First-principles data

free-standing GeO₂(110) thin film (rutile, P42/mnm, 6 cation layers), 1 Hf_Ge in a bare 2×1 cell of 36 Å², dopants in the first subsurface cation layer; r2SCAN+rVV10 (remark: not checked against measurements); solution energy (taking up monoclinic HfO2 and giving off rutile GeO2): 1.349 eV per Hf; change in the vacuum level difference across the slab relative to the undoped slab (surface closer to the dopants minus surface farther away): -0.07 eV